At the r2SCAN on HSE06 geometries level, a gallium-site vacancy complexed with boron replacing gallium in GaAs (charge 0, spin 3/2, about Cs symmetry, nucleus: As with 4 Ga at 2.45 to 2.47 Å, 8.35 Å from the atom with the most spin) (remark: the ground state is unsure; the isotropic part lacks core polarization; in a test radical the isotropic part was over 25% off the all-electron value) shows a Fermi contact hyperfine constant of ⁷⁵As of 11.2 MHz and an axial hyperfine interaction parameter b for ⁷⁵As (where A∥ = a + 2b) of 5.50 MHz. According to r2SCAN+rVV10 on r2SCAN geometries, the recoil ejection of Si from the surface of a-SiO2 surface at a free OH coverage of 1.4 per nm² (momentum imparted along the outward normal to Si lying 1.27 Å below the uppermost atom and held to the surface by 4 Si-O bonds, 1.45 nm² surface cell at 0 K) (remark: not checked against measurements; a learned potential made the glass) has a neutral Si removal energy at frozen geometry of 19.60 eV. According to PBEsol ΔSCF on r2SCAN geometries, the hydrogen interstitial complexed with silicon replacing indium in CuAu-type InGaAs2 (In and Ga in alternate (001) planes (the real alloy is mostly random), charge 0, atom: Si with 1 H at 1.52 Å and 4 As at 2.39 to 2.91 Å, part of the defect) (remark: such values missed their lab check; one k-point can split like atoms by about 0.3 eV; the frozen core may make Si's shifts 10 to 20% too large) has a Si 2p core-level binding energy shift relative to substitutional Si on the Ga site in charge state +1 of -0.75 eV. At the r2SCAN on r2SCAN+rVV10 geometries level, a surface Hf atom (bonded to 6 O; 0.8 Å below the adsorbate-free surface's top heavy atom) beside intact adsorbed iPrOH on bare monoclinic HfO2(001) (coverage 0.95 per nm²) (remark: the surface is metastable, as it has a lower form; at best metastable, as a reacted form is lower; a bond of the surface opens) shows an initial-state Bader charge of Hf (no core hole) of 2.64 e and a final-state Bader charge of Hf, including the core-hole charge of 2.78 e. According to HSE06 on r2SCAN geometries, an O atom (bonded to 3 In; 3.28 Å from the defect) at an O vacancy (charge +2; the missing O was bonded to 3 In; nearest metals In at 2.1 Å, In at 2.1 Å, In at 2.7 Å, Zn at 3.0 Å and In at 3.8 Å) in amorphous In-Zn oxide (In:Zn = 5:1) (remark: such values missed their lab check; a learned potential made the glass) has a ¹⁷O QCC (C_Q) of -4.26 MHz. At the RPBE on r2SCAN geometries level, cadmium diffusion via vacancies in RhAl (Pm-3m, No. 221) (substitutional on the Al site, paired with V_Al) (remark: not checked against measurements; activation energies built on it missed their lab check) shows a 3D migration barrier of 1.93 eV and an energy of the highest solute–vacancy exchange transition state above the lowest-energy solute–vacancy pair of 1.93 eV. According to r2SCAN+rVV10, an adsorbed tin cluster of 2 atoms on single-layer WS2 (lowest-energy geometry found, no chemical reaction with the support) (remark: this method missed its lab check) has a binding energy per atom relative to isolated adatoms (positive = bound) of 0.82 eV, a binding energy of one atom to the rest of the adsorbed cluster, relative to an isolated adatom (positive if bound) of 1.63 eV and an average binding energy per atom of the supported cluster, free-atom reference (positive = bound) of 1.83 eV. According to hybrid DFT (HSE06), the carbon interstitial (C_i) in the vicinity of the SiO2–4H-SiC(11-20) interface (0.7 Å into the amorphous SiO2 from interface 2, bonded to 1 C + 1 O at charge +2, bonded to 1 C + 1 O + 1 Si at charge -2) (remark: one site in one model) has a net magnetic moment (spin only) in charge state +1 of 1 Bohr magnetons, a shortest bond distance from the C atom, to a neighbouring O, charge state +1 of 1.181 Å, an IAO charge on the carbon atom (q = +1) of 0.24 e and a largest Hirshfeld atomic magnetic moment, on O, in charge state +1 of 0.35 Bohr magnetons. At the DFT (r2SCAN) level, an O atom (bonded to 3 In; 2.93 Å from the defect) at an O vacancy with one H 2.1 Å away (charge -1; as H on metal; the missing O was bonded to 3 In and 1 Zn; the metals nearest to the vacant site are In at 1.6 Å, In at 1.8 Å, Zn at 2.4 Å, In at 2.8 Å and In at 3.5 Å) in amorphous multicomponent oxide with In, Ga and Zn cations in a mole ratio of 10:1:1 (remark: such values missed their lab check; a learned potential made the glass; it may ionize in a larger cell; metals trap two of the electrons, and in HSE06 such forms are almost never as stable as charge +1; the sign means little, as η is near 1) shows a ¹⁷O QCC (C_Q) of 3.14 MHz and a quadrupolar asymmetry of 0.93. According to optB88-vdW on rev-vdW-DF2 geometries, an ordered monolayer of the thiol C11H24S (R-SH → RS* + ½ H2, R = undecyl) on pristine Ta(110) (2-molecule cell, 5.21 molecules/nm²) (remark: not checked against measurements; noisy by about 0.05 eV) has a bare-surface work function Φ0 of 4.99 eV. At the r2SCAN+rVV10//rev-vdW-DF2 level, BOC(CH3)(CHC(CH3)(O))_ad → acac_ad + B_ad on platinum (111) (acac: acetylacetonate) (remark: the same calculation in rev-vdW-DF2 missed its lab check) shows a barrier height from the adsorbed reactant to the transition state of 1.76 eV. At the r2SCAN+rVV10 level, the reaction Sn(NMe2)4 → Sn(NMe2)3* + NMe2* (dissociative adsorption) on bare Ge(100), with buckled dimers (p(2×2)) (1.28 nm² cell) shows a zero-point energy correction to the reaction energy from the separated reactants to the product of 0.02 eV. At the rev-vdW-DF2 level, the sublimation HgI2(s) → HgI2(g) (layered structure, space group P42/nmc, 8 formula units per primitive cell) (remark: this method missed its lab check on differences between like compounds; this functional's sublimation energies depend on the pseudopotentials) shows a magnitude of the static lattice energy (vibrations neglected) of 89.2 kJ/mol and a ΔH_sub(298 K) of 85.6 kJ/mol. According to r2SCAN with semicore states, an In atom (bonded to 5 O at 2.07 to 2.22 Å) in amorphous In2O3 (defect-free, quenched sample 5) (remark: such values missed their lab check, which had only other elements; a learned potential made the glass) has a QCC C_Q for In-115 of 140 MHz. At the LC-ωPBE-D3(BJ)/SMD//B3LYP-D4 level, aqueous-phase scission of the germanium–silicon bond in Ge(SiH3)(OH)F-SiH3 (a molecular model for SiGe) by the F⁻ ion (microsolvated by 3 extra waters, 1 mol/L etchant, associative route) (remark: this method missed its lab check; B3LYP-D4 and ωB97M-V disagree, so the saddle may be misplaced; ωB97M-V's barriers for Ge and SiGe are far above those from measured etch rates) shows a Gibbs energy of activation at 25 °C taken as the largest increase from the reactants or any preceding minimum of 148.3 kJ/mol and a per-bond log10 TST rate (rate in s⁻¹) for 1 M etchant at T = 25 °C of -13.2. At the LC-ωPBE-D3(BJ)/SMD//B3LYP-D4 level, the aqueous cleavage of the B-O bond of B(OH)2-OSi(OH)3 (a cluster model of borosilicate glass) by OH⁻ (no further explicit waters, etchant at 1 mol/L, associative path) (remark: this method missed its lab check; with so few waters the separated reactants lie too high, so the etchant seems too reactive) shows a G(reactant complex) − G(separated reactants) at 25 °C of -68.7 kJ/mol, a first transition-state free energy with respect to infinitely separated reactants (boron–oxygen bond formation and hydrogen transfer, 25 °C) of -24.6 kJ/mol, a Gibbs free energy change for forming the intermediate adduct from the separated reactants at 25 °C of -75.2 kJ/mol, a Gibbs free energy of TS2 (B–O bond cleavage) relative to the separated reactants at 25 °C of -15.3 kJ/mol and a free energy of the product complex with respect to the isolated reactants at 25 °C of -64.5 kJ/mol. According to hybrid DFT (HSE06), fluorine replacing oxygen complexed with calcium replacing zirconium in baddeleyite (ZrO2) (charge 0, spin 1/2, on the O site with 3 Zr at a mean 2.09 Å, about C1 symmetry, nucleus: O with 1 O at 2.13 Å and 4 Zr at 2.22 to 2.35 Å, 2.13 Å from the atom with the most spin) (remark: this charge is never the stable one) has a Fermi contact hyperfine coupling a_iso of ¹⁷O of -68.3 MHz, a uniaxial hyperfine constant b of the oxygen-17 nucleus (A∥ = a + 2b) of -58.4 MHz, a ¹⁷O quadrupolar coupling constant CQ of -5.71 MHz, a η_EFG of 0.03, a ∫(ρ↑ − ρ↓) dV over the atom's Voronoi cell of 0.358 electrons and a s-orbital spin population in the atom's PAW sphere of 0.011 electrons. According to PBEsol on HSE06 geometries, a native gallium interstitial complexed with calcium replacing gallium in β-Ga2O3 (charge +1, spin 1/2, on the Ga site with 6 O at a mean 2.00 Å, about C1 symmetry, nucleus: O with 3 Ga at 1.84 to 1.94 Å, 2.91 Å from the atom with the most spin) (remark: this charge is never the stable one) has a Fermi contact hyperfine coupling a_iso of ¹⁷O of -82.0 MHz, a uniaxial hyperfine constant b of the oxygen-17 nucleus (A∥ = a + 2b) of -11.5 MHz, a ¹⁷O quadrupolar coupling constant CQ of 5.96 MHz and a ∫(ρ↑ − ρ↓) dV over the atom's Voronoi cell of 0.081 electrons. At the LAK on r2SCAN geometries level, ZnSe (F-43m) with I on 3.12% of the Se sites (6.9×10²⁰ cm⁻³) (periodic array of neutral dopants, at the undoped r2SCAN lattice, no spin-orbit coupling) (remark: not checked against measurements) shows a Fermi level relative to the conduction band minimum in the rigid-band model of the undoped host with the same number of electrons of 1.073 eV and a g(EF) of the undoped host in the rigid-band model at equal electron concentration of 2.2e+21 per eV per cm³. According to ωB97M-V/SMD//B3LYP-D4, the aqueous cleavage of the Si-C bond of Si(CH3)(OH)2-CH3 (a cluster model of a low-k organosilicate) by water (3 further explicit waters, in pure water, dissociative path) (remark: this method missed its lab check; no saddle was found, so a constrained structure stands in for it) has a ΔG(separated reactants → transition state 2) for forming the Si–O bond at 25 °C of 114.7 kJ/mol. According to HSE06-D3(BJ)//r2SCAN+rVV10, the etch step (*N)2(*NH)SiCl + H2O(g) → (*N)2(*NH)Si(OH) + HCl(g) (H2O replacing Cl) on β-phase Si3N4 (0001) surface functionalized with NH2 at 6.0 groups/nm² and NH at 6.0 groups/nm² (cell area 1.50 nm²) (remark: the saddle may be that of another motion) has a calculated transition-state bandgap of the thin slab with surface states of 3.71 eV. According to HSE06 on r2SCAN geometries, an In atom (bonded to 5 O; 2.29 Å from the defect) at an O vacancy (charge 0; the missing O was bonded to 2 In and 2 Zn; nearest metals Zn at 2.1 Å, Zn at 2.2 Å, In at 2.3 Å, In at 2.6 Å and Zn at 3.3 Å) in non-crystalline In-Zn oxide of metal composition In:Zn = 1:2 (remark: such values missed their lab check, which had only other elements; a learned potential made the glass) has a QCC C_Q for In-115 of -294 MHz. According to ωB97M-V/SMD//B3LYP-D4, the first transition state in the aqueous oxidation of the Si-Ge bond of Si(OH)3-Ge(GeH3)3 (a cluster model of SiGe) by peracetic acid (3 further explicit waters, etchant at 1 mol/L, multistep oxidation; at this point: Si-O forms and H transfer) has a WBI of the Si–Ge bond to the leaving group of 0.82, an IAO partial charge of the central Si of 1.58 e, an IAO partial charge of the leaving germanium atom of -0.24 e and a Wiberg index of the developing Si···O bond of 0.30. According to r2SCAN+rVV10, the etch step (*Si)2(*SiF)GeF + F(g) → (*Si)(*SiF)GeF2 + *Si• (F• breaking the Ge-Si back bond, from the Ge side; Ge in place of the reacting Si atom) on F-terminated Si(100)-(2×1), one F per dimer atom (1.18 nm² supercell) (remark: this method missed its lab check on barriers; no saddle was found; semilocal DFT tends to lower or remove radicals' barriers) has a ΔE‡ relative to the initial state of 0.00 eV. According to hybrid DFT (HSE06), scandium replacing gallium complexed with manganese replacing gallium in GaN (charge +1, spin 3/2, about Cs symmetry, nucleus: Ga with 4 N at 1.93 to 2.01 Å, 3.15 Å from the atom with the most spin, mean of 2 alike) has a nuclear quadrupole coupling constant (NQCC) of gallium-69 of 21.5 MHz, a η_EFG of 0.03, a ∫(ρ↑ − ρ↓) dV over the atom's Voronoi cell of 0.006 electrons, a s-orbital spin population in the atom's PAW sphere of 0.003 electrons, a site-projected net spin of p character (PAW sphere) of 0.005 electrons and a Nd↑ − Nd↓ in the atom's PAW sphere of -0.001 electrons. According to HSE06 on r2SCAN geometries, an In atom (bonded to 6 O; to 5 O without the defect; 2.96 Å from the defect) at interstitial H (charge -1; as a hydroxyl; nearest metals Ga at 2.5 Å, In at 2.7 Å, In at 2.8 Å, In at 3.0 Å and Ga at 3.0 Å) in amorphous multicomponent oxide with In, Ga and Zn cations in a mole ratio of 2:3:1 (remark: such values missed their lab check, which had only other elements; a learned potential made the glass; it may ionize in a larger cell; metals trap two of the electrons, and in HSE06 such forms are almost never as stable as charge +1; the sign means little, as η is near 1) has a QCC C_Q for In-115 of -171 MHz. At the rev-vdW-DF2 level, the reaction MoHCp(CO)3* → MoH(cyclo[CCHCHCHCH])(CO)3* + H* on Mo(110) precovered with 11.4 O per nm² (supercell area of 1.75 nm²) (remark: this method missed its lab check on clean surfaces' barriers; the layer has a lower arrangement that the search missed; the barrier may be far too high, as the path may not begin at the reactant's lowest pose; it binds differently on the clean surface) shows an ETS(covered) − ETS(clean), both relative to the gas phase of 3.21 eV. According to DD-PBE0 on HSE06 geometries, a silicon–oxygen divacancy in zircon-type ZrSiO4 (charge -3, spin 1/2, about Cs symmetry, nucleus: Zr with 7 O at 2.00 to 2.36 Å, 3.71 Å from the atom with the most spin) (remark: not checked against measurements; the sign means little, as η is near 1) has a ⁹¹Zr quadrupole coupling constant CQ of -48.4 MHz. According to PBEsol ΔSCF on r2SCAN+rVV10 geometries, a Si atom (in C4H12NSi; bonded to 2 H and N, and to O of the surface) of the adsorbed product of the step O-H* + SiH2(NEt2)2 → O-SiH2(NEt2)* + HNEt2 on surface-hydroxylated anatase TiO2(001) (4.7 OH_t/nm²) (adsorbate coverage of 0.78 per nm²) (remark: its lab check passed, but had no case like this; the real surface's full reconstruction is left out; the product may have lower forms) has a Si 2p3/2 core-level binding energy (CLBE, from the surface's pre-adsorption vacuum level, aligned to one measured peak) of 106.20 eV. At the r2SCAN molecular dynamics level, the Se PKA in WSe2 (2H form, struck atom bound to 3 tungsten atoms, supercell of 150 atoms at 0 K on the r2SCAN+rVV10 lattice, initial momentum approx. 3° off [10-10] and 65° off the direction toward a bonded neighbour, its line passing 1.5 Å from the W site 3.9 Å further on) (remark: not checked against measurements; from the kinematics of one head-on collision with a free atom) shows a lowest Xe ion impact energy that can deliver the threshold recoil for any residual damage of 52.3 eV and a threshold electron energy for any lasting knock-on damage of 927 keV. At the HSE06 on r2SCAN geometries level, heavily chlorine-doped ZnSe (F-43m, 1.4×10²¹ dopant atoms/cm³ on 6.25% of the selenium sites) (neutral dopants in a periodic supercell, undoped r2SCAN lattice parameters, without SOC) (remark: this method missed its lab check; the sampled k-points may miss some valleys) shows a Fermi energy measured from the top of the valence band of 3.703 eV, a blue shift of the absorption edge of 1.475 eV, an electron optical effective mass of 0.402 m0 and a Drude plasma frequency of 2.17 eV. According to PW6B95-D3(BJ)//ωB97X-D3(BJ), the ligand redistribution MoOF4(g) + SiCl4(g) → MoOClF3(g) + SiCl3F(g) (remark: not checked against measurements; part of the path wasn't followed, so the barrier may be higher) has an enthalpy of the singlet transition state relative to the separated reactants at 298 K of 66.9 kJ/mol.